Computed values

| Formula | Symmetry | Functional | Calculated E_g [eV] |
|---|---|---|---|
| MgAg₂SnS₄ | I4̄ | GGA-PBEsol | 0.69 |